Simulation summary

crystal	space group	system	functional	remark	result
r-BN	R3m	-	r²SCAN+rVV10	-	rms displacement along one axis at 298 K (B) 0.079 Å; rms displacement along one axis at 298 K (N) 0.084 Å
NiO16P4Sn3	Pm, #6	-	r²SCAN+U	has imaginary modes; without LO-TO splitting	top optical phonon 1245 cm-1
S2Sb2Se	R-3m, #166	-	r²SCAN with spin–orbit coupling	The undoped crystal's own electrons and holes change the coefficient by 10 μV/K or more up to 10¹⁸ per cm³ at 600 K and up to 10¹⁹ at 900 K, and the second set's often at heavier doping and lower temperature too. Those values, of which some even have their sign reversed, hang on the gap, and on giving electrons and holes the same relaxation time. r2SCAN usually makes a gap too narrow. HSE06 gives these bands a gap of 0.76 eV	undoped Seebeck coefficient (300 K) -342 μV/K; undoped Seebeck coefficient (600 K) -119 μV/K; undoped Seebeck coefficient (900 K) -60 μV/K
GaMgS4Sc	Pnma, #62	Sc 2p level, reference: scandium, in space group 194	r2SCAN	-	binding energy from the valence band top 399.50 eV; binding energy shift 1.20 eV; initial state part of the shift -0.32 eV; screening part of the shift 1.52 eV